Simulation summary

Q: What does PBEsol give for Cd2 In1 Mg1 Pd6 Si2 (R3m, No. 160)?
A: The formation energy is -0.55 eV per atom.

Q: What does r²SCAN give for Ga1 K1 O2 (P63/mmc, No. 194)?
A: The static dielectric constant κ is 11.0.

Task: estimate the PBEsol result for Au1 Ni2 (I4/mmm, No. 139).
Answer: total magnetic moment per atom 0.36 μB per atom

Task: estimate the r²SCAN result for Ca1 O6 Sr1 Zr2 (Imm2, No. 44) (remark: without LO-TO splitting).
Answer: maximum zone-center phonon frequency (no LO-TO splitting) 792 cm-1

Q: What does rVV10 give for Bi4 S1 Se1 Te4 (Cm, No. 8)?
A: The hole effective mass mh* harmonically averaged over directions is 0.165 m_e, the Voigt–Reuss–Hill shear modulus is 20.03 GPa, the polycrystalline Young's modulus (Hill) is 50.69 GPa, the frequency of the highest optical mode at Γ in the computed cell is 184.3 cm-1 and the νH is 0.265.

Task: estimate the PBEsol result for Hg1 Mg3 Se3 Te1 (P3m1, No. 156) (+1.2% (11-20) biaxial strain).
Answer: strain energy 1.476 meV per atom and mean in-plane stress (negative in compression) 0.709 GPa

Task: estimate the EAM (force field) result for Cu4 Pt5 (I4/mmm, No. 139).
Answer: volume per atom 13.1 Å^3/atom

Task: estimate the Stillinger-Weber (force field) result for CdHg5S2Se4 (P1) (+1% biaxial strain in the (001) plane).
Answer: lowest ω_opt(Γ) (< 0 if imaginary) 51.27 cm-1

Q: What does HISS give for γ-TiAl (P4/mmm, No. 123) (ε_[001] = -3%, uniaxial)?
A: The volume per atom is 15.8 Å^3/atom.

Task: estimate the PET-OMAD-S (machine-learned potential) result for Al1 Cu2 Ga1 Te4 (I-4, No. 82).
Answer: Voigt–Reuss–Hill shear modulus 21.85 GPa, polycrystalline Young's modulus (Hill) 57.80 GPa, frequency of the highest optical mode at Γ in the computed cell 297.4 cm-1, ΔE_mix vs. I-42d CuAlTe2 and I-42d CuGaTe2 0.726 meV per atom, νH 0.323 and longitudinal sound velocity vl (polycrystalline) 3.844 km/s

Task: estimate the HSE06 result for Ge1 Sc2 Si1 Ti2 (Imma, No. 74).
Answer: electronic density of states near the Fermi level (within about 0.4 eV) 0.563 states/eV per atom, Voigt–Reuss–Hill shear modulus 65.29 GPa, polycrystalline Young's modulus (Hill) 163.5 GPa, frequency of the highest optical mode at Γ in the computed cell 333.4 cm-1, ΔE_mix vs. P4/nmm ScTiSi and P4/nmm ScTiGe 0.424 meV per atom and νH 0.252

Q: What does r²SCAN give for infinite-layer LaNiO2 (-0.8% (001) biaxial strain) (remark: doubtful)?
A: The lowest ω_opt(Γ) (< 0 if imaginary) is 87.53 cm-1.

Q: What does r²SCAN give for Cd5 S1 Se3 Te1 (R3m, No. 160)?
A: The effective mass of electrons is 0.09 m_e.

Task: estimate the PBEsol result for Pb1 Sn7 (P-43m, No. 215).
Answer: volume per atom 35.7 Å^3/atom

Q: What does r²SCAN give for Ga1 In1 N6 Y4 (Cm, No. 8)?
A: The volume per atom is 15.9 Å^3/atom.

Task: estimate the PET-MAD-S 1.6 (machine-learned potential) result for Ba1 Li1 S1 Sc1 Se2 (Cmcm, No. 63) (-1% (100) biaxial strain).
Answer: volume per atom 23.3 Å^3/atom

Task: estimate the PET-OMAD-S (machine-learned potential) result for Ca1 O1 Te1 Zn1 (P63mc, No. 186).
Answer: bulk elastic modulus 58 GPa

Task: estimate the r²SCAN result for HfZrCo2Zn (Imm2) (+0.75% uniaxial strain along [010]).
Answer: unit-cell edge length a 4.026 Å, b-axis lattice constant 5.217 Å, unit-cell parameter c 7.359 Å, calculated density 9.733 g/cc, average nearest-neighbor distance 2.463 Å and shortest Hf–neighbor distance in the first coordination shell 2.610 Å

Q: What does PBEsol give for ScRu3B2 (P6/mmm)?
A: The electronic density of states near the Fermi level (within about 0.2 eV) is 0.600 states/eV per atom, the Voigt–Reuss–Hill shear modulus is 114.7 GPa, the polycrystalline Young's modulus (Hill) is 298.6 GPa, the C11 is 377.0 GPa, the C12 is 206.9 GPa and the C13 is 157.9 GPa.

Task: estimate the HSE06+BSE result for O6 Pb1 Sn2 Sr1 (R3, No. 146).
Answer: EB of the lowest-lying direct exciton 0.472 eV, spectral position of the lowest-energy bright exciton 3.403 eV and refractive index at 589 nm including excitonic effects 2.233

Q: What does r²SCAN give for Al1 O1 P1 Se2 Te1 (P1, No. 1)?
A: The volume per atom is 26.1 Å^3/atom.

Q: What does PET-OMat-S (machine-learned potential) give for Nb3Au2 (I4/mmm) (+1.5% uniaxial strain along [100]) (remark: without LO-TO splitting)?
A: The maximum zone-center phonon frequency (no LO-TO splitting) is 232 cm-1.

Task: estimate the AM05 result for Ge1 La1 Ru2 Si1 (I4mm, No. 107).
Answer: formation energy -0.78 eV per atom

Q: What does MACE-MPA-0 (machine-learned potential) give for Ag1 As1 Cu2 S4 (Pmn21, No. 31) (remark: without LO-TO splitting)?
A: The maximum zone-center phonon frequency (no LO-TO splitting) is 312 cm-1.

Task: estimate the HSE06 result for Ni2 Si1 Sr1 (R-3m, No. 166) (remark: without LO-TO splitting).
Answer: maximum zone-center phonon frequency (no LO-TO splitting) 354 cm-1

Task: estimate the r²SCAN result for CdMn2ZrO6 (R3).
Answer: volume per atom 11.4 Å^3/atom

Task: estimate the r²SCAN result for O6 P1 Ra2 Y1 (Fm-3m, No. 225) (remark: without LO-TO splitting).
Answer: maximum zone-center phonon frequency (no LO-TO splitting) 712 cm-1

Q: What does evGW0@r²SCAN give for Bi1 K1 S1 Se1 (R3m, No. 160)?
A: The calculated energy band gap is 2.19 eV.

Task: estimate the GFN1-xTB (tight binding) result for Al2 Ga3 P4 Sb1 (R3m, No. 160).
Answer: lowest ω_opt(Γ) (< 0 if imaginary) 27.75 cm-1

Task: estimate the MS2 result for Hf1 Ir1 (P4/mmm, No. 123) (fixed NbIr cell).
Answer: electronic density of states near the Fermi level (within about 0.2 eV) 0.763 states/eV per atom and avg. Fermi velocity vF 6.582 10⁵ m/s

Task: estimate the r²SCAN result for Pd5 Tl1 (Cmmm, No. 65).
Answer: electronic density of states near the Fermi level (within about 0.2 eV) 0.894 states/eV per atom

Q: What does r²SCAN+rVV10 give for Hf1 Te6 Ti2 (P-31m, No. 162) (-2% (0001) biaxial strain)?
A: The volume per atom is 27.8 Å^3/atom.